DFT results

* Al(HPO4)(H2PO4)·H2O in P21/c: r2SCAN+rVV10 shifted to the HSE06 gap long-wavelength limit of the optical refractive index n∞ 1.56, electronic dielectric constant 2.43, optical constant n at 589 nm 1.57, Δn (long-wavelength limit) 0.026, refractive-index anisotropy at 589 nm 0.027, constringence 95
* YPt2Ge2 in P4/nmm: r²SCAN C11 181 GPa, C12 101 GPa, C13 139 GPa, C33 185 GPa, C44 36.1 GPa, C66 5.1 GPa